Calculated properties

[r²SCAN] Nb3Se4 [P63/m]: density ρ = 6.41 g/cm^3, decomposition energy ΔEd (compound minus competing phases) = -59 meV atom⁻¹, atomization energy per atom = 5.23 eV per atom, DOS at the Fermi level = 0.46 per eV per atom
[r²SCAN] palladium aluminum silicide (Pd₂Al₂Si) [P3̄m1]: average volume per atom = 15.5 A^3/atom
[r²SCAN] Ti2Nb2C3S [P63/mmc]: formation energy from the elements = -1.04 eV per atom
[r²SCAN] Y₃Tl₅ intermetallic [Cmcm]: density ρ = 10.03 g/cm^3, decomposition energy ΔEd (compound minus competing phases) = -20 meV atom⁻¹, atomization energy per atom = 3.26 eV per atom, DOS at the Fermi level = 0.49 per eV per atom
[r²SCAN+U] lithium silver manganese oxide (LiAgMn₂O₅) [C2/m]: average volume per atom = 11.9 A^3/atom
[r²SCAN] Cr5B3 [I4/mcm]: formation energy from the elements = -0.28 eV per atom; vs experiment: formation enthalpy -248.9 kJ/mol (tetragonal, 298 K)
[r²SCAN] sodium iron selenide (NaFeSe₂) [Pmc2₁]: average volume per atom = 26.8 A^3/atom
[GGA-PBEsol] FeRuSi [Pnma]: density ρ = 8.73 g/cm^3, DOS at the Fermi level = 0.73 per eV per atom
[HSE] cesium potassium oxide (CsKO₂) [Imm2]: theoretical minimum direct band gap = 3.39 eV
[r²SCAN] PbCO3 [R3m]: density ρ = 6.74 g/cm^3, decomposition energy ΔEd (compound minus competing phases) = 15 meV atom⁻¹, atomization energy per atom = 5.27 eV per atom; vs experiment: PbCO3 (Pnma): cohesive energy 2358.3 kJ/mol (298 K); PbCO3 (cerussite, Pnma): density 6.55 g/cm³
[r²SCAN] CaNi₄In intermetallic [F4̄3m], non-spin-polarized: density ρ = 7.63 g/cm^3, atomization energy per atom = 4.02 eV per atom, DOS at the Fermi level = 0.677 per eV per atom
[AFQMC on cohesion (against r²SCAN)] Cd₂AsBr [P4̄m2]: AFQMC correction to E_coh = 0.04 eV per atom
[r²SCAN] lithium copper germanide (Li₂CuGe) [P4/nmm]: average volume per atom = 13.4 A^3/atom
[r²SCAN] potassium tantalum molybdenum oxide (KTaMoO₆) [Ima2], non-spin-polarized: average volume per atom = 16.1 A^3/atom
[GGA-PBE] perovskite TaCeN₃ [Pnma]: net magnetization = 0.00 μB/atom
[r²SCAN] europium rhenium hydride (Eu₂ReH₇) [Fmm2]: density ρ = 7.08 g/cm^3, decomposition energy ΔEd (compound minus competing phases) = -18 meV atom⁻¹, atomization energy per atom = 3.34 eV per atom